| crystal | space group | case | theory | remark | result |
|---|---|---|---|---|---|
| alpha-Al2O3 | R-3c | Mo on Al's site, charge +1, spin 1, about C1 symmetry, nucleus: Al with 6 O at 1.85 to 1.98 Å, 3.55 Å from the atom with the most spin, mean of 2 alike | r2SCAN on HSE06 geometries | - | ²⁷Al quadrupolar coupling constant 1.44 MHz; N↑ − N↓ in the atom's Voronoi cell 0.004 electrons |
| the reaction CH3C(O)CHC(CH2)O* → CH3C(O)CHCCH2* + O* on Si-terminated PtSi(011) (axes b < a < c) precovered with 15.8 Si per nm² | - | 1.58 nm² cell | r2SCAN+rVV10//rev-vdW-DF2 | the same calculation in rev-vdW-DF2 missed its lab check on clean surfaces' barriers; the surface itself rearranges; the layer rearranges into a higher form than its reference, and a lower one may exist; the search may have missed a lower arrangement of the layer; the barrier may be too low, as DFT didn't follow the whole path | forward barrier E_a,fwd, referenced to the adsorbed reactant 0.71 eV; activation energy of the reverse reaction from the separately adsorbed products 1.62 eV |
| H/Si(111) (H-capped everywhere but the reacting site) | - | band of the bend of GeH bonded to three Si (2 modes per cell) at the reacting site before the step Cl* + H* → HCl(g) (at two neighbouring top atoms (Ge-Cl and Ge-H)), 1.2 nm² cell | DFT-PBEsol | not checked against measurements; rough, from few k-points | in-plane IR intensity per cell (x + y) 600 km/mol |
| NO/α-cristobalite SiO2(101) with 4.9 Si–CH3 nm⁻² | - | coverage 0.61 per nm², reacted: CH3NO (with CH3 from the surface, on Si) | ωB97M-V//r2SCAN+rVV10 | not checked against measurements; other products may be lower | reactive chemisorption energy, gas-phase reference (negative = exothermic) -0.61 eV |
| Ga2O3 in the amorphous state | - | O atom (bonded to 3 Ga; 2.87 Å from the defect) at interstitial H (charge -1; as H on metal; nearest metals Ga at 1.5 Å, Ga at 2.5 Å, Ga at 2.8 Å, Ga at 3.0 Å and Ga at 3.2 Å) | DFT-r2SCAN | such values missed their lab check; a learned potential made the glass; usually not the lowest form at this charge; includes a lasting rearrangement of the glass; the sign means little, as η is near 1 | C_Q(¹⁷O) -3.42 MHz; quadrupolar asymmetry 0.99 |
| adsorption structure of WOCl4 on bare, non-hydroxylated m-ZrO2(-111) | - | coverage 0.75 per nm², intact | RPBE-D3//r2SCAN+rVV10 | not checked against measurements; partly dissociated, with a bond stretched by over 18% | adsorption energy E_ads (negative = exothermic) -2.49 eV |
| HfSiO4 | I41/amd | Si on Hf's site next to a vacancy of O, in its lowest form at each charge | DD-r2SCAN | the supercell may bias an open shell's anisotropy; not checked against measurements | lowest principal value of the elastic dipole tensor for q = -1, E_F = E_VBM (positive = expansive) -5.1 eV; second-largest principal value of the elastic dipole tensor P_ij at q = -1 with the Fermi level at the valence band edge (positive sign for expansion) 0.9 eV; largest principal value of the elastic dipole tensor in charge state -1 with the Fermi level at the VBM (positive for lattice expansion) 1.7 eV |
| Ru segregant at the N-terminated Rh(111)/WC-type TaN(0001) coincidence interface | - | one solute atom per 1.00 nm², matched at 16:13 surface cells, rotated by 13.9°, TaN strained by 1.5% and 1.5% | DFT-PBEsol | not checked against measurements; an idealized interface, with no sites tried inside the TaN | ΔE_seg for the most stable segregation site, bulk Rh substitutional reference (negative = attractive) -0.10 eV |
| a-InGaZnO (In:Ga:Zn = 1:1:4) | - | O atom (bonded to 1 In, 1 Ga and 1 Zn; 3.35 Å from the defect) at an O vacancy (charge 0; the missing O was bonded to 1 In, 1 Ga and 2 Zn; nearest metals Ga at 1.6 Å, Zn at 1.7 Å, In at 2.1 Å, Zn at 2.6 Å and Ga at 3.3 Å) | DFT-r2SCAN | such values missed their lab check; a learned potential made the glass | C_Q(¹⁷O) 4.93 MHz; quadrupolar asymmetry 0.44 |
| Nd-doped rutile TiO2 with 1 Nd replacing Ti and 1 interstitial H per 16 formula units | - | lowest arrangement found, stress-free, space group P1, the ideal rutile cell's axes a ≤ b, single domain at 0 K and fixed strain | DFT (LDA) | the same calculation in r2SCAN+rVV10 missed its lab check; the rutile cell is partly reconstructed; the rutile cell can't hold a distortion that may lower it; the cell is polar, so this may be a frozen ferroelectric's response; undoped rutile TiO2 comes out much too soft | average static permittivity ⟨ε_s⟩ 147; total (electronic + ionic) dielectric constant along a 111; static dielectric constant along b 128; static dielectric constant along c 201 |
| bare Cu2O(111) | - | Ga atom (in C2H6Ga; bonded to 2 C, and to 2 O of the surface) of reacted GaMe3 (split into C2H6Ga (on O) and CH3O (with O from the slab, with no bond to the surface)), coverage 0.81 per nm² | HSE06 ΔSCF on r2SCAN+rVV10 geometries | its lab check passed, but had no case like this; another termination may be more stable; the surface is metastable, as it has a lower form; includes a rearrangement of the slab; its calibration, in a metal, may not carry over; other products may be lower | Ga 2p3/2 binding energy (referenced to the vacuum level of the adsorbate-free surface, calibrated to one measured line) 1122.02 eV |
| beta-Si3N4 | - | pair made of substitutional B on the Si site and Si on the N site, charge +1, spin 1/2, on the N site with 3 Si at a mean 1.73 Å, about C1 symmetry, nucleus: Si with 4 N at 1.71 to 1.86 Å, 2.83 Å from the atom with the most spin | DD-PBE0 on HSE06 geometries | - | N↑ − N↓ in the atom's Voronoi cell 0.008 electrons |
| initially clean SrO-ended tetragonal SrTiO3(001) slab in which 9.9 O nm⁻² have each been replaced by 2 F | - | removal of one surface atom as TiF4(g), 1.21 nm² cell | RPBE//r2SCAN+rVV10 | not checked against measurements; a rebuilt layer, which a real surface needn't reach; an upper bound | removal energy at the easiest site found, with any ligands taken from the surface 5.05 eV |
| amorphous Ga-Zn oxide (Ga:Zn = 1:5) | - | Ga atom (bonded to 4 O; 2.86 Å from the defect) at an O vacancy holding one H (charge +1; as H on metal; the missing O was bonded to 2 Ga and 1 Zn; nearest metals Ga at 1.7 Å, Zn at 2.0 Å, Ga at 2.9 Å, Zn at 3.1 Å and Ga at 3.4 Å) | DFT-r2SCAN | not checked against measurements; a learned potential made the glass; without the cell's charged background, about 0.2 eV higher per unit of positive charge; with the core hole its sign may differ | Ga 1s binding energy shift in the initial-state approximation, relative to the Ga mean in the pristine film 0.71 eV; initial-state ΔBE(Ga 1s) vs. the same atom without the defect 0.69 eV |
| wurtzite ZnO | - | pair made of substitutional In on the Zn site and a vacancy on the Zn sublattice, in its lowest form at each charge | DFT-HSE06 | not checked against measurements | algebraically smallest eigenvalue of P_ij, the elastic dipole tensor, in the 0 charge state (positive if the crystal expands) 4.0 eV; intermediate eigenvalue of the elastic dipole tensor in charge state 0 (positive for lattice expansion) 8.4 eV; P_1 in the 0 charge state (elastic dipole principal values ordered P_1 ≥ P_2 ≥ P_3, positive for dilatation of the crystal) 9.1 eV |
| Y-O bond breaking by H2O2(aq), without O-O scission, in Y2O3 modeled as an YF2(H2O)-OY(OH)2(H2O) cluster | - | 3 further explicit waters, etchant at 1 mol/L, a path on which the metal first binds the new group | ωB97M-V/SMD//B3LYP-D4 | this method missed its lab check; includes the metal's uptake of water; the metal may hold too few waters; forms with a further bridge, which can be much lower, were left out | relative Gibbs energy of the post-reaction complex (25 °C, separated reactants as zero) -77.9 kJ/mol |
| 4H-SiC | P63mc, no. 186 | substitutional W on the Si site, 4H polytype, quasi-cubic (k) Si site, charge +1, 1 unpaired electron, no free-carrier scattering, 1e20 defects/cm³, averaged over directions | PBEsol (partly with r2SCAN force constants) + T-matrix and Boltzmann transport | the same calculation in r2SCAN missed its lab check on dopants that give free carriers; the defect's scattering is probably a little low; leaves out scattering by the defect's spin or reorientation; rough, as its electronic state depends on the k-points; the force constants are rough; sensitive to a small gap between the defect's levels | κ_L (300 K, defect IFC perturbation only) 147 W m⁻¹ K⁻¹ |
| Si2N2O/Si(001) | - | Si atom (bonded to 1 O at 1.60 Å, 2 N at 1.72 to 1.76 Å and 1 Si at 2.59 Å; 1.4 Å from the defect's centre; 1.6 Å into the amorphous Si2N2O from the interface) at an O vacancy (charge 0; 2.8 Å into the amorphous Si2N2O from the interface) in a stack | DFT-HSE06 | one small model of the interface | q_IAO(Si) in the ground state 1.23 e |
| dissociation of adsorbed CCHC to adsorbed CHC and C on the Rh(111) surface with atomic nitrogen preadsorbed at a coverage of 6.0 nm⁻² | - | 1.01 nm² cell | harmonic transition-state theory on optB88-vdW//rev-vdW-DF2 | the same calculation in rev-vdW-DF2 missed its lab check on clean surfaces' barriers; the layer has a lower arrangement that the search missed | log10 of the forward rate coefficient in s⁻¹ at 200 °C -2.2; log10 of the forward rate coefficient in s⁻¹ at 300 °C 0.6; log10 of the forward rate coefficient in s⁻¹ at 400 °C 2.6; log10 of the reverse rate constant in s⁻¹ at 300 °C, per site at unit coverages 6.3 |
| TiSi2 | Cmcm | free-standing 2.93 nm thick (010) film, 21 atomic layers, both faces Si-terminated and cut 1.99 Å above the next Ti layer, 300 K, current along [100] | PBEsol on rescaled r2SCAN geometries | not checked against measurements | conductance per unit width in the ballistic limit (Fermi energy shifted by -0.2 eV) 17.3 G₀/nm; conductance per unit width in the ballistic limit (Fermi energy shifted by -0.1 eV) 16.0 G₀/nm; conductance per unit width in the ballistic limit (Fermi energy shifted by +0.1 eV) 15.2 G₀/nm; conductance per unit width in the ballistic limit (Fermi energy shifted by +0.2 eV) 14.2 G₀/nm |
| bare (111)-oriented silver surface | - | ordered monolayer of the phosphonic acid C12H27O3P (R-PO(OH)2 → RPO3* + H2, R = dodecyl), 3.47 molecules per nm², 1 per cell | rev-vdW-DF2 | this kind of calculation missed its lab check; such changes were mostly too negative | Φ_coated − Φ_uncoated 0.11 eV |
| (110)-oriented MgF2 surface | - | reaction Mg* + 2 F* + 2 PEt3(g) → Mg vacancy + MgF2(PEt3)2(g) at a top Mg atom (originally bonded to 5 F), 1.58 nm² cell | ωB97M-V//r2SCAN+rVV10 | not checked against measurements | overall reaction energy per removed atom 3.91 eV |
| gaseous RhCl(CO)3 | - | name: tricarbonylchlororhodium | binary-encounter-Bethe (BEB) theory on G0W0 levels//ωB97X-D3(BJ) | not checked against measurements | 70 eV total electron ionisation (EI) cross-section 18.0 Å²; 100 eV total electron ionisation (EI) cross-section 18.0 Å²; 200 eV total electron ionisation (EI) cross-section 15.0 Å²; 500 eV total electron ionisation (EI) cross-section 9.15 Å²; 1000 eV total electron ionisation (EI) cross-section 5.64 Å² |
| surface reaction TaF5(a) → TaF4(a) + F(a) on the Si termination of TaSi2(10-12) in the presence of 15.7 preadsorbed Si atoms per nm² | - | 1.53 nm² cell | harmonic transition-state theory on r2SCAN+rVV10//rev-vdW-DF2 | the same calculation in rev-vdW-DF2 missed its lab check on clean surfaces' barriers; the surface itself rearranges; the layer rearranges into a lower form than its reference; an adsorbed state may be short-lived; the layer has a lower arrangement that the search missed; the layer is metastable | log10 of the forward rate coefficient in s⁻¹ at 200 °C 11.1; log10 of the forward rate coefficient in s⁻¹ at 300 °C 11.3; log10 of the forward rate coefficient in s⁻¹ at 400 °C 11.5 |